Calculated properties

At the hybrid DFT (HSE06) level, a (V_O + 2H) defect near the interface of orthorhombic Hf₀.₅Zr₀.₅O₂(100) on an amorphous Al₂O₃ layer (0.7 Å into the amorphous Al2O3 from interface 1) (remark: one site in one model) shows a spin-only total magnetic moment of the supercell, charge state +1 of 1 μ_B and a highest Hirshfeld atomic spin density, on Zr, q = +1 of 0.36 μ_B.
At the hybrid DFT (HSE06) level, tungsten interstitial embedded in the layer of an unsupported 2H-MoS₂ monolayer (remark: the same atoms are lower as another defect; such sites, shapes and spins missed their lab check) shows a net magnetic moment from spin at q = +1 of 1 μ_B, a minimum W–Mo distance for defect charge +1 of 2.21 angstrom, a Bader partial charge on the W atom, cell charge +1 of 1.14 e, a net magnetic moment from spin at q = 0 of 0.0 μ_B, a minimum W–Mo distance for defect charge 0 of 2.22 angstrom and a Bader partial charge on the W atom, cell charge 0 of 1.16 e.